Calculations on VNiSi in P6_3/mmc, no. 194 with PBEsol yield a formation energy of -0.56 eV per atom. With HSE06, we obtain for Ga5N2P2Sb in R3m a formation energy of -0.08 eV per atom. With PET-MAD-S 1.6 (machine-learned potential), we obtain for Sn2Pb3Se6 in C2, no. 5 a formation energy of -0.53 eV per atom. With r²SCAN+D3(BJ)-ATM, we obtain for AuRhF4 in Cmmm, no. 65 a formation energy of -1.24 eV per atom. With r²SCAN+rVV10, we obtain for MgLa2Al in P4/mmm, no. 123 a formation energy of -0.26 eV per atom. With rSCAN, we obtain for ordered Ga0.5Al0.5BAs2 in Amm2, no. 38 (remark: doubtful: it includes the strain energy of another functional's geometry) a formation energy of -0.11 eV per atom. Calculations on Ag2In in Pmmn, no. 59 with r²SCAN+rVV10 (remark: doubtful: it includes the strain energy of another functional's geometry) yield a formation energy of -0.03 eV per atom. With r²SCAN, we obtain for Ag2SnSeTe2 in Cmc2_1, no. 36 a formation energy of -0.19 eV per atom. Calculations on LiNa2AgI4 in I-42m with r²SCAN yield a formation energy of -1.23 eV per atom. With r²SCAN, we obtain for RaAu2F6 in Immm a formation energy of -2.01 eV per atom. With RPA@r²SCAN, we obtain for half-Heusler TaPtGa a formation energy of -0.62 eV per atom. With rVV10, we obtain for NaCd2GaSe3S in Cm, no. 8 (remark: doubtful: it includes the strain energy of another functional's geometry) a formation energy of -0.75 eV per atom.